formula & symmetry & case & theory & remark & result \\
\hline
AlAs & F-43m & interstitial Cu at the As core of the 30° Shockley partial, Burgers vector 1/6⟨112⟩, line along ⟨110⟩, glide plane (111), core structure: glide set, with its core atoms paired along the line, one defect per 16.1 Å of line & HSE06 on r²SCAN geometries & not checked against measurements & equilibrium charge state q at the dislocation core for EF = E_VBM + Eg/2 -1 e; lowest-formation-energy charge state in the bulk crystal, EF at midgap 1 e \\
the aqueous conversion of [In(C3H4N2)2(OH)(H2O)3]²⁺ (octahedral, singlet, ligand bound by 2 ring N, protonated at ring N ×2) to [In(C3H4N2)2(OH)(H2O)2]²⁺ (trigonal bipyramidal, singlet, ligand bound by 2 ring N, protonated at ring N ×2) & - & balanced by liquid water; ligand, in any protonation state: imidazole & r²SCAN-D4/SMD//B3LYP-D4 with no outer waters & not checked against measurements & standard Gibbs energy change at 25 °C 19.5 kJ/mol \\
monoclinic HfO2 & P21/c & In on Hf's site next to interstitial H, in its lowest form at each charge & r2SCAN & not checked against measurements & relaxation volume of the defect with charge 0 4.1 Å3; strain derivative of the formation energy in charge state 0 under tensile biaxial strain in the (001) plane -84 meV/%; ∂E_form/∂ε for [100] uniaxial loading with free lateral relaxation, tensile strain positive, charge 0 -34 meV/% \\
bare rutile SnO2(110) & - & ordered monolayer of the alcohol C10H5F17O (R-OH → RO* + H*, R = 1H,1H,2H,2H-perfluorodecyl, H* on a surface anion), 2.33 molecules per square nanometre, with 1 in the computational cell & optB88-vdW on rev-vdW-DF2 geometries & not checked against measurements; sensitive to the slab's thickness & reaction energy per molecule relative to the uncoated surface and gas-phase molecules (negative = favorable) -2.91 eV \\
ordered Hf0.5Zr0.5O2 & Pc & tantalum on the hafnium site (Ta_Hf), total magnetization (μB): 1 for q = 0, 2 for q = -1 & DD-r²SCAN + one-dimensional multiphonon theory with HSE06 coupling & from an extrapolated curve; such values missed their lab check badly, and real capture can be far faster & electron-capture cross section of the 0 charge state at 300 K, direct multiphonon process 5.9e-15 cm² \\
CH4 adsorbed on GaN(0001) with 3/4 of the surface Ga atoms capped by H & - & adsorbed without dissociation, 0.95/nm² & r²SCAN+rVV10 & the slab has an unscreened polarization field & shortest adsorbate-surface C(ads)···Ga(surf) contact (non-bonded) 2.68 Å; largest Δr(C–H) upon adsorption 0.005 Å \\
near-interface Si dangling bond with three O back-bonds at SiO2/Si-strained Si0.75Ge0.25(110) & - & 4.3 Å into the amorphous SiO2 from interface 2, total charge 0, reaction: Si• + HCl → Si-Cl + H & r²SCAN + harmonic transition-state theory & one path at one site in one model; an end point may not be fully relaxed; a higher saddle may be missing; only H's modes are counted, with one too many at the saddle; no tunnelling; not checked against measurements & H/D KIE for the forward step at 125 °C 1.0; H/D KIE for the forward step at 400 °C 1.0; deuterium kinetic isotope effect (kH/kD) for the backward reaction at 125 °C 0.3; deuterium kinetic isotope effect (kH/kD) for the backward reaction at 400 °C 0.6 \\
amorphous In-Ga-Zn-O (In:Ga:Zn = 2:3:1) & - & Ga atom (with a share of the trapped electrons; neighbours O at 1.87, 1.89 and 1.90 Å; nearest metal Ga at 2.60 Å; 1.55 Å from the defect) at an O vacancy with one H 2.1 Å away (charge -1; as H on metal; the missing O was bonded to 1 In and 2 Ga; the metals nearest to the vacant site are Ga at 1.6 Å, Ga at 1.6 Å, In at 2.3 Å, Ga at 3.5 Å and Ga at 3.8 Å) & r2SCAN & such values missed their lab check; a learned potential made the glass; metals trap two of the electrons, and in HSE06 such forms are almost never as stable as charge +1 & quadrupole interaction constant C_Q of the ⁷¹Ga nucleus -7.3 MHz; asymmetry ηQ of the quadrupole coupling tensor 0.63 \\
reaction Sc(MeCp)3* → Sc(cyclo[C(CH2)CHCHCHCH])(MeCp)2* + H* on Sc/Si-terminated ScSi(010) (axes c < a < b) & - & - & rev-vdW-DF2 & this method puts whole depositions too far uphill; an adsorbed state has a lower form, perhaps behind a barrier; an adsorbate's ring lies on the surface, and has nearly left its metal & reaction energy relative to isolated adsorbed species, without coadsorbate interactions -1.11 eV \\
hydroxylated α-Al2O3(0001) slab bearing 15.3 bridging OH per square nanometer of surface & - & band of the bend of OH bonded to two Al (the 6th highest in wavenumber of 7 such; 3 modes per cell) at the reacting site before the step O-H* + (O)2MoF4* → (O)3MoF3* + HF (earlier: MoF6 binds at O-H and loses F as HF, then the grafted group loses F as HF to another O-H), in-plane cell area of 1.4 nm² & PBEsol & not checked against measurements; less sure, as it couples to atoms that were held; rough, from few k-points & IIR per cell (in-plane, x + y) 480 km/mol \\
gaseous CoBr3 & - & name: cobalt tribromide & G0W0@ωB97X-D3(BJ)//ωB97X-D3(BJ) & not checked against measurements & electron binding energy of occupied level 13, numbered downward from the highest with degenerate levels taken together 13.4 eV; electron binding energy of occupied level 14, numbered downward from the highest with degenerate levels taken together 15.1 eV; electron binding energy of occupied level 15, numbered downward from the highest with degenerate levels taken together 15.8 eV; electron binding energy of occupied level 16, numbered downward from the highest with degenerate levels taken together 24.0 eV; electron binding energy of occupied level 17, numbered downward from the highest with degenerate levels taken together 24.5 eV; electron binding energy of occupied level 18, numbered downward from the highest with degenerate levels taken together 24.7 eV \\
the gas-phase protolysis Zr(NH2)Cl3 + NH3 → Zr(NH2)2Cl2 + HCl & - & - & transition-state theory with Eckart tunneling on r²SCAN-D4//ωB97X-D3(BJ) & the same calculation in ωB97M-V missed its lab check on rates; a lower saddle may exist & log₁₀ of the rate coefficient in cm³ molecule⁻¹ s⁻¹ at 100 °C in the high-pressure limit -25.2; log₁₀ of the rate coefficient in cm³ molecule⁻¹ s⁻¹ at 200 °C in the high-pressure limit -22.7; log₁₀ of the rate coefficient in cm³ molecule⁻¹ s⁻¹ at 300 °C in the high-pressure limit -21.1; log₁₀ of the rate coefficient in cm³ molecule⁻¹ s⁻¹ at 400 °C in the high-pressure limit -19.9 \\
bare β-Mo2N(001) & - & ordered monolayer of the phosphonic acid C4H11O3P (R-PO(OH)2 → RPO3H* + ½ H2, R = butyl), 3.69 molecules per nm², 2 per cell & rev-vdW-DF2 & not checked against measurements; r2SCAN+rVV10's magnetism here may be an artefact & bare-surface work function Φ0 4.13 eV \\
bilayer of a-HfO2 on top of a-In3GaZn2O8 & - & O atom (bonded to 4 Hf at 2.07 to 2.78 Å; 4.7 Å from the defect's centre; 4.0 Å into the amorphous HfO2 from the interface) at an O vacancy (charge +2; 0.4 Å into the amorphous HfO2 from the interface) in a stack & r²SCAN ΔSCF on HSE06 geometries & atoms' shifts narrowly missed their lab check; one small model of the interface; includes a wider rearrangement of the stack; atoms move off their sites & O 1s binding energy shift with respect to the same atom without the defect 0.65 eV \\
surface reaction N2H4(ads) → 2 NH2(ads) on Ru(0001) with CO preadsorbed at a coverage of 9.8 nm⁻² & - & in-plane cell area 1.02 nm² & r²SCAN+rVV10//rev-vdW-DF2 & not checked against measurements & reaction energy relative to isolated adsorbed species, without coadsorbate interactions -1.15 eV \\
bilayer of GaSe-type Ga2SSe (S-Ga-Ga-Se from the bottom) on GaS in AbbA BaaB stacking & - & site order bottom to top, uppercase = anion, coherently strained layers & rev-vdW-DF2 with spin-orbit coupling & not checked against measurements & E_VBM − E_vac (top-side vacuum, k at 0.14 of Γ→K) -5.832 eV; VBM weight on layer 1 from the bottom 49 %; VBM weight on layer 2 from the bottom 51 %; conduction band edge at Γ with respect to the vacuum level above the slab -3.990 eV; layer 1 contribution to the CBM (layers counted from the bottom) 70 %; layer 2 contribution to the CBM (layers counted from the bottom) 30 % \\